compound, case, theory, remark, result
a-MoO3 with 4.1 OH/nm² (Mo native oxide model), "reaction Ru(EtCp)(dmpd) → RuC14H20* (in which its Ru-C bond parts; Ru(EtCp)(dmpd) = (2,4-dimethylpentadienyl)(ethylcyclopentadienyl)ruthenium), 1.46 nm² cell, gas at 10 Pa", transition-state theory on optB88-vdW//r2SCAN+rVV10, "r2SCAN+rVV10 missed its lab check on sticking probabilities; a spin crossing wasn't calculated; an approximate top, which may be no true saddle; an electron probably moves on adsorption; its electronic state is in doubt; one patch of a glass that a learned potential made; the adsorbed molecule is an ion; the path was followed in a higher electronic state; the product can fall back, so it assumes a further step that takes 1 s; with estimated vibrations", "log10(r_net / s⁻¹) per site at 150 °C, competing reactions neglected 0.0; log10(r_net / s⁻¹) per site at 250 °C, competing reactions neglected -0.2; log10(r_net / s⁻¹) per site at 350 °C, competing reactions neglected -0.6; log10(r_net / s⁻¹) per site at 450 °C, competing reactions neglected -2.3"
bare ruthenium(0001), "reaction RuO4 → RuO3* + O* at a full inhibitor layer of 1-octanethiol (bound by OctSH → C8H17S* + ½ H2; 5.7 per nm²), 1.57 nm² cell, gas at 10 Pa", transition-state theory on r2SCAN+rVV10, "not checked against measurements; from a constrained structure, not a true saddle; the inhibitors move aside, over an unknown barrier; the rate leaves out the wait in a deeper state, so may be far too fast; the top may be a constrained point on the way into the layer; with estimated vibrations", log10 of the reactive uptake coefficient at 250 °C -3.1
α-cristobalite SiO2(101) with 4.9 OCH3 per nm², "reaction Ru(tmm)(CO)3 → Ru(tmm)(CO)2* + CO (Ru(tmm)(CO)3 = tricarbonyl(trimethylenemethane)ruthenium), 1.63 nm² cell", rev-vdW-DF2//r2SCAN+rVV10, not checked against measurements, adsorbed-product state energy with respect to the isolated reactants 1.19 eV; ΔE_rxn (separated reactants → separated products) 1.29 eV; energy required to desorb the gaseous product 0.10 eV
clean TiN(100) surface, "reaction C8H10N* + H2 → PhNMe2 + H* at a full inhibitor layer of N,N-dimethylaniline (bound by PhNMe2 → C8H10N* + ½ H2; 2.2 per nm²), 1.78 nm² cell", RPBE//r2SCAN+rVV10, r2SCAN+rVV10 missed its lab check on layers' densities and losses, barrier height measured from the adsorbed state 0.93 eV; ΔE‡ relative to the separated reactants 0.99 eV; adsorbed-product state energy with respect to the isolated reactants 0.00 eV; ΔE_rxn (separated reactants → separated products) -0.67 eV; energy required to desorb the gaseous product -0.67 eV
"clean, unfunctionalized surface of amorphous HfO2", "reaction Ru(tmm)(CO)3 → Ru(tmm)(CO)2* + CO (Ru(tmm)(CO)3 = tricarbonyl(trimethylenemethane)ruthenium), 1.19 nm² cell", r2SCAN+rVV10, not checked against measurements; one patch of a glass that a learned potential made, adsorbed-product state energy with respect to the isolated reactants -0.61 eV; ΔE_rxn (separated reactants → separated products) -0.27 eV
bare W(110), "tetrakis(dimethylamido)hafnium adsorbed on a full inhibitor layer of pinacolborane (bound by HBpin → BC6H12O2* + ½ H2; 2.7 per nm²), less one molecule per cell,, 1.48 nm² cell, gas at 10 Pa", transition-state theory on rev-vdW-DF2//r2SCAN+rVV10, not checked against measurements; with estimated vibrations, "log10 of the equilibrium fractional coverage by the intact molecule at 250 °C, ignoring reactions -6.5"
bare copper(111), "reaction Hf(NMe2)4 → Hf(NMe2)3* + NMe2* (Hf(NMe2)4 = tetrakis(dimethylamido)hafnium) at a full inhibitor layer of isopropanol (bound by iPrOH → C3H7O* + ½ H2; 3.4 per nm²), 1.48 nm² cell", optB88-vdW//r2SCAN+rVV10, "not checked against measurements; from a constrained structure, not a true saddle; the inhibitors move aside, over an unknown barrier", ΔE‡ relative to the separated reactants 1.47 eV; barrier height measured from the adsorbed state 2.30 eV
a-Al2O3 with a surface OH coverage of 7.2 per nm², "reaction O-[C3H9Si]* + InCp → O-In* + [C3H9Si]C5H5 (InCp = (cyclopentadienyl)indium) at a full inhibitor layer of (dimethylamino)trimethylsilane (bound by SiMe3(NMe2) + H* → SiC3H9* + C2H7N; 2.7 per nm²), less one molecule per cell,, 1.11 nm² cell, gas at 10 Pa", transition-state theory on optB88-vdW//r2SCAN+rVV10, not checked against measurements; one patch of a glass that a learned potential made; the slab has a lower form; with estimated vibrations, "log10(r_net / s⁻¹) per site at 150 °C, competing reactions neglected -16.4; log10(r_net / s⁻¹) per site at 250 °C, competing reactions neglected -13.2; log10(r_net / s⁻¹) per site at 350 °C, competing reactions neglected -11.0"
amorphous Si3N4 with 4.3 NH2 and 4.3 NH per nm², "reaction N-H* + MoCl5 → N-MoCl4* + HCl at a full inhibitor layer of phenol (bound by phenol → C6H5O* + H*; 1.7 per nm²), less one molecule per cell,, 1.16 nm² cell, gas at 10 Pa", transition-state theory on r2SCAN+rVV10, not checked against measurements; its edge-sharing tetrahedra may be unusually reactive; its electronic state is in doubt; one patch of a glass that a learned potential made; the slab has a lower form; with estimated vibrations, "log10(r_net / s⁻¹) per site at 250 °C, competing reactions neglected 4.1; log10(r_net / s⁻¹) per site at 400 °C, competing reactions neglected 3.8; log10(r_net / s⁻¹) per site at 550 °C, competing reactions neglected 2.9"
a-WO3 with 4.1 OH/nm² (W native oxide model), "reaction O-[C6H11]* + Ru(EtCp)2 → O-Ru(EtCp)* + [C6H11]EtCp (Ru(EtCp)2 = bis(ethylcyclopentadienyl)ruthenium) at a full inhibitor layer of 3-hexyne (bound by hexyne + H* → C6H11*; 2.7 per nm²), less one molecule per cell,, 1.46 nm² cell, gas at 10 Pa", transition-state theory on optB88-vdW//r2SCAN+rVV10, "not checked against measurements; from a constrained structure, not a true saddle; one patch of a glass that a learned potential made; the final products' energy is unknown; with estimated vibrations", "log10(r_net / s⁻¹) per site at 150 °C, competing reactions neglected -48.7; log10(r_net / s⁻¹) per site at 250 °C, competing reactions neglected -39.5; log10(r_net / s⁻¹) per site at 350 °C, competing reactions neglected -33.4"
distorted bare cubic TaN(100) surface, "reaction MoO2(acac)2 → C10H13MoO6* + H* (by C-H scission, with the H going to the surface's N; MoO2(acac)2 = bis(acetylacetonato)dioxomolybdenum), 1.54 nm² cell", optB88-vdW//r2SCAN+rVV10, r2SCAN+rVV10 missed its lab check on barriers; a structure isn't fully relaxed; crowded by its periodic images; its electronic state is in doubt; other bonds change too; the ideal slab's distortion is peculiar to this cell, ΔE‡ relative to the separated reactants -6.39 eV
"Si(110), with one H on each top Si atom", "methoxo(methyl)bis(methylcyclopentadienyl)hafnium adsorbed, 1.25 nm² cell", transition-state theory on r2SCAN+rVV10, not checked against measurements, common logarithm of k_des in s⁻¹ for the molecularly adsorbed species leaving intact at 150 °C 12.6
amorphous TiO2 with 4.1 OH per nm², "reaction Mo(C6H6)2 → Mo(C6H6)* + C6H6, 1.46 nm² cell, gas at 10 Pa", transition-state theory on optB88-vdW//r2SCAN+rVV10, r2SCAN+rVV10 missed its lab check on sticking probabilities; a lower path may exist; a spin crossing wasn't calculated; an electron probably moves on adsorption; one patch of a glass that a learned potential made; the adsorbed molecule is an ion; the saddle covers only part of the step; the saddle may be that of another motion, "Arrhenius parameter E_a for the rate constant from the adsorbed state at 250 °C 1.18 eV; log10 of the first-order rate constant for reaction of the adsorbed species, in s⁻¹, at 250 °C 1.7"
"hydroxylated monoclinic ZrO2(-111), with 4.5 bridging OH per nm²", "H2 adsorbed on a full inhibitor layer of ethanol (bound by EtOH + OH* → C2H5O* + H2O; 4.5 per nm²), 1.33 nm² cell, gas at 10 Pa", transition-state theory on ωB97M-V//r2SCAN+rVV10, r2SCAN+rVV10 missed its lab check on layers' densities and losses, "log10 of the equilibrium fractional coverage by the intact molecule at 250 °C, ignoring reactions -7.7"